Simulation summary

Within r2SCAN+D3(BJ), the (10-10) Zn3CuSc3Si2 surface in P-62m (5.5 Å film) is found to have a surface energy γ of 2.0 J m-2. the (0 1 0) Cd2MgSTe2 surface in Imm2 (19.9 Å film) was studied in PET-OMat-S+D3(BJ) (machine-learned potential), where its surface energy γ equals 0.4 J m-2. The (100) surface of RhPt3 in I4/mmm (9.7 Å film) was studied in OFR2 (remark: doubtful: it includes the strain energy of another functional's geometry), where its surface energy γ equals 2.3 J m-2. Within DFT (PBEsol), the (0 0 1) In2PdSr2 surface in C2/m (11.0 Å film) is found to have a surface energy γ of 0.7 J m-2. the (0001) AuPt2Sr4 surface in R-3m (8.5 Å film) was studied in DFT (r2SCAN), where its surface energy γ equals 0.4 J m-2. Within MS0, the (1 0 0) AlGa2MgCa surface in I-4m2 (4.2 Å film) (remark: doubtful: it includes the strain energy of another functional's geometry) is found to have a surface energy γ of 0.9 J m-2. The (11-20) surface of V4GaGeC2 in P-6m2 (5.9 Å film) was studied in HSE12 (remark: doubtful: it includes the strain energy of another functional's geometry), where its surface energy γ equals 2.7 J m-2. Within DFT (LDA), the (110) surface of Ni3ZnAl2 in P4/mmm (8.1 Å film) (remark: doubtful: it includes the strain energy of another functional's geometry) is found to have a surface energy γ of 2.0 J m-2. the (1 0 1) FeCr4Nb5 surface in P4/mmm (6.0 Å film) was studied in r2SCAN+rVV10, where its surface energy γ equals 2.8 J m-2. The (10-10) surface of CaScSe2 in R-3m (6.8 Å film) was studied in DFT (LDA) (remark: doubtful: it includes the strain energy of another functional's geometry), where its surface energy γ equals 1.3 J m-2. Within optB88-vdW, the (0 0 1) SnPd8Pt2 surface in C2/m (11.9 Å film) (remark: doubtful: it includes the strain energy of another functional's geometry) is found to have a surface energy γ of 2.1 J m-2. The (0001) surface of Pt3In in P63/mmc (11.5 Å film) was studied in hybrid DFT (HSE06) (remark: doubtful: it includes the strain energy of another functional's geometry), where its surface energy γ equals 1.4 J m-2. Within DFT (PBEsol), the (11-20) surface of MgAlB4 in P6/mmm (7.6 Å film) is found to have a surface energy γ of 2.7 J m-2. the (1 1 0) MoNb2Ti surface in Fm-3m (11.3 Å film) was studied in HISS (remark: doubtful: it includes the strain energy of another functional's geometry), where its surface energy γ equals 2.4 J m-2. the (0 0 1) Co7Nb2 surface in C2/m (17.5 Å film) was studied in DFT (r2SCAN) (remark: doubtful), where its surface energy γ equals 2.6 J m-2. the (11-20) GaBN2 surface in P3m1 (5.7 Å film) was studied in SevenNet-0 (machine-learned potential), where its surface energy γ equals -0.1 J m-2. The (110) surface of NbPtSi in Pnma (4.9 Å film) was studied in DFT (PBEsol), where its surface energy γ equals 2.3 J m-2. Within MEAM (force field), the (11-20) CoFe5Mn2 surface in P-6m2 (6.1 Å film) is found to have a surface energy γ of 2.1 J m-2. Within hybrid DFT (HSE06), the (0 1 0) Ga5P3Sb2 surface in Imm2 (10.1 Å film) is found to have a surface energy γ of 0.5 J m-2. Within DFT (PBEsol), the (1 1 0) Ru2WTi3 surface in P4/mmm (8.7 Å film) is found to have a surface energy γ of 2.9 J m-2. the (10-10) ZnPd2CoSc4 surface in R-3m (6.6 Å film) was studied in DFT (PBEsol), where its surface energy γ equals 1.6 J m-2. Within SevenNet-l3i5 (machine-learned potential), the (0 0 1) NiPd6Co2 surface in Fmmm (11.4 Å film) is found to have a surface energy γ of 1.6 J m-2. Within BEEF-vdW, the (0 1 0) ZrIn2F6 surface in C2/m (11.6 Å film) (remark: doubtful: it includes the strain energy of another functional's geometry) is found to have a surface energy γ of 0.2 J m-2. Within DFT (r2SCAN), the (0 0 1) RuSeTe surface in P2_13 (6.2 Å film) is found to have a surface energy γ of 0.9 J m-2. the (0 1 0) SiS2 surface in Pna2_1 (11.6 Å film) was studied in PET-OMAD-S (machine-learned potential), where its surface energy γ equals 0.7 J m-2. the (1 1 0) SnCuAg surface in F-43m (8.6 Å film) was studied in DFT (PBEsol), where its surface energy γ equals 0.9 J m-2. the (1 0 0) AuZr8 surface in I4/mmm (9.5 Å film) was studied in HISS (remark: doubtful: it includes the strain energy of another functional's geometry), where its surface energy γ equals 1.9 J m-2. The (11-20) surface of SrSn2As2 in R-3m (8.4 Å film) was studied in PET-MAD-S 1.6 (machine-learned potential), where its surface energy γ equals 0.6 J m-2. Within hybrid DFT (HSE06), the (100) surface of YMoO3 in Pnma (8.8 Å film) (remark: not the ground state) is found to have a surface energy γ of 1.5 J m-2. Within PET-OMat-S (machine-learned potential), the (0 1 0) CuPt6Co5 surface in Cmmm (17.1 Å film) is found to have a surface energy γ of 2.2 J m-2. Within DFT (PBEsol), the (11-20) In2Pt4YCa surface in P-6m2 (9.1 Å film) is found to have a surface energy γ of 1.3 J m-2. The (010) surface of K2N2F in C2/m (7.6 Å film) was studied in rMS-RPBEl (remark: doubtful: it includes the strain energy of another functional's geometry), where its surface energy γ equals 0.1 J m-2.